Simulation summary

Calculations on Cu substituting for Mn in MgMn in Pm-3m (1 in 16) with PET-OMat-S (machine-learned potential) yield a substitutional energy of -0.55 eV.